Calculated properties

formula & symmetry & functional & result \\
\hline
HBO & R-3c & PBE & average volume per atom 18.5 A^3/atom \\
LiLu2TaO6 & R3 & r2SCANh & average volume per atom 12.2 A^3/atom \\
Li$_{2}$MgPb & Fm-3m & PBE & D$_{calc}$ 5.12 g/cc; E$_{compound}$ − E$_{competing}$ phases 9 meV per atom; atomisation energy per atom 2.18 eV/atom; N(E$_{F}$) 0.26 per eV per atom \\
NaGa$_{2}$H$_{7}$ & P2$_{1}$ & r²SCAN & shear modulus G 4.2 GPa; Young's modulus of elasticity 10 GPa \\